Simulation summary

Q: What does ωB97M-V//r2SCAN+rVV10 give for the reaction O-Ta(NMe2)4* + O3 → O-Ta(NMe2)3(NMeCH2-OOOH)* (oxidant's insertion; following O-H* + Ta(NMe2)5 → O-Ta(NMe2)4* + HNMe2; the grafted Ta is bonded to one O of the surface) on α-cristobalite SiO2(101) with 4.9 single silanols per nm² (1.63 nm² cell) (remark: not checked against measurements; a higher saddle may lie on the way; a spin crossing wasn't calculated; an electron probably moves on adsorption; one determinant describes ozone poorly; the surface has already gained unpaired spins)?
A: The activation barrier (from the adsorbed state) is 0.69 eV.